Computed values

1. amorphous SnO2, reaction Sn-O + H2O → Sn-OH + H-O of one molecule with one Sn-O bond, at one 2.22 Å bond picked as typical, with the attacked Sn bonded to 7 O, and the leaving O to 3 Sn at angles of 113° and 139° to the bond: PBE0-D3(BJ) on r²SCAN+rVV10 geometries (remark: the same calculation in r2SCAN+rVV10 missed its lab check on reaction energies; a learned potential made the glass; other bonds change too; the search is unsure in glasses with a metal; the attacked bond doesn't fully break) ΔE_rxn (vs. free molecule + empty glass, negative = favourable) 0.90 eV
2. CuCl2(001), reaction Cu(NMe2)* + Cl* → Cu vacancy + CuCl(NMe2)(g) at a top Cu atom (originally bonded to 4 Cl), 1.67 nm² cell: RPBE//r²SCAN+rVV10 (remark: not checked against measurements; a lower magnetic state may exist; its electronic state is in doubt) energy change on desorption of the etch product 0.02 eV
3. ligand-dissociation step Ir(cyclo[C(CH2)CHCHCHCH])* ⟶ Ir* + cyclo[C(CH2)CHCHCHCH]* at the Ir(100) surface: optB88-vdW//rev-vdW-DF2 (remark: this method puts whole depositions too far uphill; an adsorbate's ring lies on the surface, and has nearly left its metal) ΔrE for separately adsorbed species -0.03 eV
4. monoclinic HfO2 (space group P21/c), S on O's site next to Ta on Hf's site, charge 0, spin 1/2, on the O site with 3 Hf at a mean 2.08 Å, about C1 symmetry, nucleus: Hf with 7 O at 2.04 to 2.24 Å, 3.35 Å from the atom with the most spin: HSE06 (remark: hardly checked against measurements for such a metal; the isotropic part lacks core polarization) Hf-177 isotropic HFCC 18.3 MHz, axial part (A∥ − A_iso)/2 of the ¹⁷⁷Hf hyperfine tensor -0.41 MHz
5. clean (100) surface of tungsten, one impact of a neutral 25 eV He atom, incident along the normal, on a line that passes 1.21 Å from W at the top and 1.58 Å from W at the top, slab at 0 K, depths below the host's highest atom, negative above it: r²SCAN molecular dynamics (remark: one trajectory, not a mean) increase in potential energy at t = 340.9 fs 12.37 eV
6. a-InZnO (In:Zn = 1:2), O atom (bonded to 2 In and 2 Zn; 3.68 Å from the defect) at interstitial H (charge -1; as a hydroxyl; nearest metals Zn at 2.5 Å, Zn at 2.6 Å, Zn at 2.6 Å, In at 2.7 Å and In at 2.7 Å): LAK on r²SCAN geometries (remark: such values missed their lab check; a learned potential made the glass; it may ionize in a larger cell; metals trap two of the electrons, and in HSE06 such forms are almost never as stable as charge +1; includes a lasting rearrangement of the glass) C_Q (e²qQ/h) of ¹⁷O -1.73 MHz
7. cubic nickel silicide NiSi2 (space group Fm-3m), Au-for-Si substitution (AuSi): PBEsol on r²SCAN geometries (remark: not checked against measurements) dissolution energy of Au with elemental bulk Au and Si as reference states 0.11 eV
8. amorphous multicomponent oxide with In, Ga and Zn cations in a mole ratio of 3:2:1, O atom (bonded to 2 In and 1 Zn; 3.11 Å from the defect) at an O vacancy with two H 2.1 and 4.1 Å away (charge +2; as one H on metal and a hydroxyl; the missing O was bonded to 1 In and 2 Ga; the metals nearest to the vacant site are Ga at 2.4 Å, In at 2.5 Å, Ga at 2.6 Å, In at 3.2 Å and In at 3.3 Å): HSE06 on r²SCAN geometries (remark: such values missed their lab check; a learned potential made the glass) C_Q (e²qQ/h) of ¹⁷O 5.43 MHz
9. (31-41) twin boundary in Mg-type Hf: PBEsol (remark: not checked against measurements) work of separation 3.40 J/m²
10. EtOH adsorbed on bare 4H-SiC(11-20), coverage 0.93 per nm², intact: r²SCAN+rVV10 (remark: at best metastable, as a reacted form is lower in r2SCAN+rVV10) shortest adsorbate–surface O–Si distance 1.81 Å, largest change in O–H bond distance upon adsorption 0.061 Å, largest change in C–O bond distance upon adsorption 0.042 Å
11. HCHO* dissociation to HCO* and H* on the Ru(0001) surface with 1.9 preadsorbed EtCp ligands per nm², 1.59 nm² cell: r²SCAN+rVV10//rev-vdW-DF2 (remark: the same calculation in rev-vdW-DF2 missed its lab check on clean surfaces' barriers) activation barrier relative to the adsorbed reactant 0.12 eV
12. amorphous InGaZnO4 with 6.9 OH per nm², band of the In-O stretch of OH bonded to Ga and In (mixed with the Ga-O stretch of OH bonded to Ga and In; one mode per cell) at the reacting site after the step O-H* + AlMe3 → O-AlMe2* + CH4, 1.2 nm² cell: r²SCAN+rVV10 (remark: one small patch, and a learned potential made the glass; the product may have lower forms) mean length of the bonds involved in the stretch 2.101 Å, Cartesian force constant of the bonded pair projected onto the bond axis 9.3 eV/Å²
13. tetragonal HfSiO4 (space group I41/amd), P–Ti complex (PSi–TiHf), charge -3, C1 symmetry, atom: the defect's P, with 3 O and 1 Si as neighbours: RPBE at r²SCAN's lattice Einstein wavenumber ν̃_E in the stiffest direction with the remaining atoms held fixed 634 cm-1
14. gas-phase insertion pathway from Sn(CH3)4 + SiHCl to Sn(SiHClCH3)(CH3)3: transition-state theory with Eckart tunneling on ωB97M-V//ωB97X-D3(BJ) (remark: this method missed its lab check on rates; may be far slower at low pressure) log₁₀ reaction probability per collision (100 °C, high-pressure limit) -8.1, log₁₀ reaction probability per collision (200 °C, high-pressure limit) -7.4, log₁₀ reaction probability per collision (300 °C, high-pressure limit) -7.0, log₁₀ reaction probability per collision (400 °C, high-pressure limit) -6.6
15. alpha-Al2O3 (space group R-3c), W on Al's site, net spin 2 μB at charge -1 and 1 μB at charge -2: HSE06 (remark: one charge is never the lowest (negative U); a lower state was found) transition level ε(1-/2-) measured from the VBM 8.06 eV, transition level ε(1-/2-) measured down from the CBM 0.06 eV
16. gaseous SiMe(CF3), name: methyl(trifluoromethyl)silicon: G0W0@ωB97X-D3(BJ)//ωB97X-D3(BJ) binding energy of occupied level 1, counted from the highest, with levels of like energy grouped 9.6 eV, binding energy of occupied level 2, counted from the highest, with levels of like energy grouped 11.8 eV, binding energy of occupied level 3, counted from the highest, with levels of like energy grouped 14.8 eV, binding energy of occupied level 4, counted from the highest, with levels of like energy grouped 14.8 eV, binding energy of occupied level 5, counted from the highest, with levels of like energy grouped 14.9 eV, binding energy of occupied level 6, counted from the highest, with levels of like energy grouped 15.5 eV
17. a free-standing (001) film of 6 cation layers cut from polar orthorhombic (Pca21) Hf0.5Zr0.5O2, polar axis c, Hf and Zr in alternate planes, 1×2 cell, with 2 × (OH⁻ added on the positive face and H⁺ added on the negative face), doped with 1 Ta for Hf and 1 N for O per 53 Å² cell, dopants in the middle layers: one-shot HSE06 on r²SCAN+rVV10 orbitals and geometries (remark: not checked against measurements; sensitive to the arrangement of H; the k-mesh can miss a band edge) ionization potential (IP) on the positive-polarization side 6.86 eV, ionization energy (IE) at the face with negative polarization charge 5.96 eV, electron affinity E_vac − EC on the side with positive bound polarization charge 2.22 eV, χ (P⁻ surface) 1.31 eV, theoretical band gap Eg (counting any surface states) 4.64 eV
18. gold interstitial in amorphous HfO2, Fermi level at mid-gap: r²SCAN+rVV10 on r²SCAN geometries (remark: not checked against measurements; a learned potential made the glass) equilibrium charge state 1 e
19. bare (101) face of anatase-phase TiO2, reaction SiH3* → SiH2* + H* (further dissociation; following SiH3(NiPr2) → SiH3* + NiPr2*; the grafted Si is bonded to one O of the surface), 1.16 nm² cell: r²SCAN+rVV10 (remark: not checked against measurements) net energy change on reaction, ΔE 0.96 eV, ΔEr (product at best site found) 0.10 eV
20. SiHCl3* → SiCl3* + H* over Si-terminated tetragonal WSi2(112) in the presence of 9.6 CO per nm², 1.24 nm² cell: harmonic transition-state theory on r²SCAN+rVV10//rev-vdW-DF2 (remark: the same calculation in rev-vdW-DF2 missed its lab check on clean surfaces' barriers; the layer has a lower arrangement that the search missed; the barrier may be far too high, as the path may not begin at the reactant's lowest pose; the saddle has no imaginary mode on a rigid slab; a structure isn't fully relaxed; the surface itself rearranges; counts from the reactant's rearranged layer; the top may be too high, as its layer is in a higher form than the reactant's; the search may have missed a lower arrangement of the layer; may include a further rebuilding of the surface; the layer is metastable; the saddle is mainly another motion than the bond's breaking; may be too fast, as any rise to the separated fragments isn't counted) log10 of the reactive sticking coefficient at 300 °C, neglecting site blocking by the layer -14.6
21. adsorbate-free Co(0001), surface Co atom (bonded to 9 Co, and to C of the adsorbate; 0.2 Å above the adsorbate-free surface's top heavy atom) beside intact adsorbed MgCp2, coverage 1.19 per nm²: RPBE ΔSCF on r²SCAN+rVV10 geometries (remark: its lab check passed, but had no case like this; partly dissociated, with a bond stretched by over 18%; at best metastable, as a reacted form is lower; about the mean of a spin-split line) XPS chemical shift of Co 2p3/2 from the substrate component -0.19 eV
22. gas-phase dissociative ionization e⁻ + PMe2(SMe) → PMe2 + SMe⁺ (rearranged) + 2 e⁻: PBE0-D3(BJ)//ωB97X-D3(BJ) (remark: not checked against measurements) thermochemical threshold at 0 K 10.81 eV
23. diamond cubic Si (space group Fd-3m), Pt–Te complex (PtSi–TeSi), charge +1, spin 1/2, about Cs symmetry, nucleus: Pt with 3 Si at 2.32 to 2.33 Å and 1 Te at 2.59 Å, part of the defect and with the most spin: r²SCAN on HSE06 geometries site spin magnetisation (Voronoi-cell integration) 0.211 electrons
24. Rh-doped Σ9 (114)[1-10] symmetric tilt grain boundary in bcc Mo, substituting for Mo 1.5 Å from the boundary plane, one solute atom per 0.84 nm²: r²SCAN (remark: this method missed its lab check) dopant or impurity segregation energy, bulk Mo substitutional site as zero (negative if trapped) -0.90 eV